Calculated properties

## Li2CaSiS4 (I-42m, No. 121)
DFT (r2SCAN) results
ΔHf: -1.5 eV per atom

## ordered Hf0.5Zr0.5Se0.75S0.5Te0.75 (Pm, No. 6)
optPBE-vdW results
ΔHf: -1.3 eV per atom

## Y2ScPt6Pd3 (C2/m, No. 12)
DFT-PBEsol results
ΔHf: -1.0 eV per atom

## SrPtCuZn (R3m)
r²SCAN+SOC results
remark: doubtful: it includes the strain energy of another functional's geometry
ΔHf: -0.5 eV per atom

## Mg4AuTl (I422)
hybrid DFT (HSE06) results
ΔHf: -0.2 eV per atom

## Al3BP4 (Amm2, No. 38)
DFT-PBEsol results
ΔHf: -0.4 eV per atom

## RbCN (Pmmn, No. 59)
DFT-PBEsol results
ΔHf: -0.2 eV per atom
experiment: RbCN (Fm-3m): formation enthalpy = -117 kJ/mol (298.15 K)

## Sc4NiIr3 (I4/mmm, No. 139)
DFT (LDA) results
remark: doubtful: it includes the strain energy of another functional's geometry
ΔHf: -0.9 eV per atom